Computed values

We ran PBEsol on the band of the rock of NH2 bonded to Si (3 modes per cell) at the reacting site before the step N-H* + Ru(EtCp)(dmpd) → N-Ru(EtCp)* + Hdmpd (dmpd = 2,4-dimethylpentadienyl) on β-Si3N4(0001) with 6.0 NH2 and 6.0 NH per nm² (1.5 nm² cell) (remark: not checked against measurements; rough, from few k-points) and found that its IR band intensity per simulation cell (sum over both field directions parallel to the surface) is 380 km/mol.
When gaseous TeHPh (name: hydrido(phenyl)tellurium) is calculated with binary-encounter-Bethe (BEB) theory on G0W0 levels//ωB97X-D3(BJ) (remark: not checked against measurements), the total electron-impact ionization cross section at 70 eV is 19.9 Å², the total electron-impact ionization cross section at 100 eV is 18.8 Å², the total electron-impact ionization cross section at 200 eV is 14.4 Å², the total electron-impact ionization cross section at 500 eV is 8.19 Å² and the total electron-impact ionization cross section at 1000 eV is 4.91 Å².
We ran HSE06 ΔSCF on r2SCAN+rVV10 geometries on an N atom (bonded to N) of intact adsorbed N2O on bare m-ZrO₂(-111) surface (coverage 0.75 per nm²) (remark: its lab check passed, but had no case like this; less sure, as electrons probably drifted into a level that the hole pulls down) and found that its N 1s binding energy (referenced to the vacuum level of the adsorbate-free surface, calibrated to one measured line) is 407.78 eV.
When a Ga atom (neighbours O at 1.83, 1.84 and 1.85 Å; H at 1.66 Å; nearest metal Ga at 3.05 Å; 1.66 Å from the defect) at an O vacancy holding one H (charge 0; as H on metal; the missing O was bonded to 3 Ga; nearest metals Ga at 1.6 Å, Ga at 2.0 Å, Ga at 2.1 Å, Zn at 3.2 Å and Zn at 3.3 Å) in amorphous Ga-Zn oxide (Ga:Zn = 1:1) is calculated with r²SCAN (remark: a learned potential made the glass; it may ionize in a larger cell; this form is never the stable one in HSE06), the s-orbital spin population in the atom's PAW sphere is 0.032 electrons, the l = 1 projected spin population in the atom's PAW augmentation sphere is 0.049 electrons and the d-projected spin population within the atomic PAW sphere is 0.011 electrons.
When the reaction Hf(C2H5)2* + F* + Zn(C2H5)2(g) → Hf(C2H5)3* + ZnF(C2H5)(g) at a top Hf atom (originally bonded to 6 F; already out on the surface, 6.3 Å from its lattice site) on F-terminated m-HfO₂(-111) (18.3 F nm⁻²) (in a rebuilt form of the surface, 1.31 nm² cell) is calculated with ωB97M-V//r2SCAN+rVV10 (remark: not checked against measurements; the surface has many rebuilt forms, and lower ones may exist; the surface is metastable, as it has a lower form), the reaction energy for uptake of the ligand is 1.29 eV.
We ran rev-vdW-DF2 on O₃ adsorbed on Ru(10-15) precovered with 1.2 dmpd per nm² (1.69 nm² cell, dmpd: 2,4-dimethylpentadienyl) (remark: this method missed its lab check on clean surfaces; an adsorbed state may be short-lived; it may split as it lands) and found that its adsorption energy E_ads (negative = bound) is -4.08 eV.
We ran ωB97M-V/SMD//B3LYP-D4 on Ge-H oxidation of GeH₂(GeH₃)-H (Ge cluster model) by H₂SO₅(aq) (3 further explicit waters, etchant at 1 mol/L, its parts already together, one-step oxidation) (remark: this method missed its lab check) and found that its reactant complex (RC) electronic energy relative to infinitely separated reactants is -12.6 kJ/mol and its electronic energy of the exit-channel complex relative to the separated-reactant asymptote is -427.3 kJ/mol.
When the (10-10) surface of TaN (P-62m) (ε-phase structure, 18.0 Å slab, with a stepped cut in a cell of 2.91 × 10.40 Å, on one of the slab's two faces, for the Ta atom 1.95 Å below the outermost atom) is calculated with r²SCAN (remark: r2SCAN probably overstates the clean faces' magnetism; may depend on the slab's thickness), the QTAIM atomic charge is 1.71 e and the minimum Ta-N distance is 2.164 angstrom.
We ran optB86b-vdW on r2SCAN geometries on dissolved Na in RuSi (Pm-3m) (rich limits set by the pure elements or spontaneous vacancies, ignoring other compounds) (remark: the same calculation in r2SCAN missed its lab check; this route is in doubt) and found that its Ru-rich equilibrium activation enthalpy of diffusion via V_Ru, with its most stable site as the zero of energy is 7.11 eV and its equilibrium activation energy Q for diffusion via Ru vacancies in the Si-rich limit, measured from its lowest-energy site is 5.31 eV.
We ran DD-PBE0 on HSE06 geometries on Rh_Si in 4H-SiC (4H polytype, charge -2, spin 3/2, on the hexagonal site of Si, about C3v symmetry, nucleus: C with 3 Si at 1.82 Å and 1 Rh at 2.07 Å, 2.07 Å from the atom with the most spin, mean of 3 alike) and found that its isotropic HFCC for ¹³C is 2.84 MHz, its axial component b of the carbon-13 hyperfine tensor (A∥ = a + 2b) is 4.14 MHz and its spin density integrated over the atom's Voronoi cell is 0.187 electrons.
We ran PBEsol on randomly placed Al vacancies in YAl (Cmcm) (6.2 per 100 lattice sites, or 12% of the Al sites) (remark: even the perfect host changes shape in PBEsol, so it may not keep this structure; many defects may have changed form on relaxing; a cell changed shape, which a film might not allow; not fully relaxed) and found that its g(E_F), electronic density of states per atom at the Fermi level is 0.98 states/(eV atom).
When N on O's site next to Ti on In's site in bixbyite In2O3 (Ia-3) (in its lowest form at each charge) is calculated with r²SCAN (remark: not checked against measurements), the relaxation volume in charge state +3 with the Fermi level at the valence band maximum is 3.7 Å^3 and the trace of the relaxation volume tensor for q = +3, E_F at the CBM is 19.9 Å^3.
We ran LC-ωPBE-D3(BJ)/SMD//B3LYP-D4 on the aqueous cleavage of the Si-O bond of Si(OH)3-OAl(OH)2(H2O) (a cluster model of a silicate of Al) by acid hydrolysis with H3O⁺ (3 further explicit waters, etchant at 1 mol/L, associative path) (remark: this method missed its lab check; includes the metal's uptake of water; the metal may hold too few waters; forms with a further bridge, which can be much lower, were left out) and found that its ΔG_PC relative to isolated reactants (T = 25 °C) is 5.8 kJ/mol.
When the reaction PFO* → PF* + O* on Rh(100) is calculated with optB88-vdW//rev-vdW-DF2 (remark: the same calculation in rev-vdW-DF2 missed its lab check), the reaction barrier measured from the adsorbed reactant is 1.20 eV.
When an adatom of vanadium on free-standing monolayer 2H-MoS2 is calculated with HSE06 (remark: a charge is only barely stable), the thermodynamically stable charge state with the Fermi level at mid-gap is 1 e, the q_max (stable charge states) is 2 e and the smallest stable q (signed) is 0.00 e.
We ran HSE06 on a Si_B-V_N pair in BN (F-43m) (charge 0, spin 1, about C3v symmetry, nucleus: N with 3 B at 1.55 to 1.57 Å and 1 Si at 1.85 Å, 1.85 Å from the atom with the most spin, mean of 3 alike) and found that its local p-channel spin population (PAW-sphere projection) is 0.023 electrons.